First-principles data

crystal	system	method	remark	⁷¹Ga C_Q [MHz]
a-InGaZnO4 at a low density of 5.53 g/cm³	Ga atom (bonded to 4 O; 2.42 Å from the defect) at interstitial H (charge +1; as a hydroxyl; nearest metals Zn at 2.3 Å, Ga at 2.4 Å, Zn at 2.8 Å, Zn at 2.9 Å and Zn at 3.1 Å)	LAK on r2SCAN geometries	such values missed their lab check; a learned potential made the glass	23.3